{"compound": "Ge5STe4 (0 1 0)", "space_group": "Cm, no. 8", "system": "6.1 Å thick film", "method": "DFT (LDA)", "mean distance to the nearest neighbour [Å]": 2.577, "distance between the film's outermost nuclei [Å]": 4.088, "shortest distance between two atoms [Å]": 2.217}
{"compound": "Cu3Au-type TaIr3 (1 1 1)", "system": "9.1 Å thick film", "method": "DFT-PBE", "mean distance to the nearest neighbour [Å]": 2.666, "distance between the film's outermost nuclei [Å]": 6.691, "shortest distance between two atoms [Å]": 2.638}
{"compound": "copper indium diselenide (11-20)", "space_group": "P3m1, no. 156", "system": "6.1 Å thick film", "method": "DFT-PBEsol", "mean distance to the nearest neighbour [Å]": 2.433, "distance between the film's outermost nuclei [Å]": 4.569, "shortest distance between two atoms [Å]": 2.338}
{"compound": "antifluorite sodium selenide (1 1 0)", "system": "19.3 Å thick film", "method": "DFT-r2SCAN", "mean distance to the nearest neighbour [Å]": 2.895, "distance between the film's outermost nuclei [Å]": 16.62, "shortest distance between two atoms [Å]": 2.849}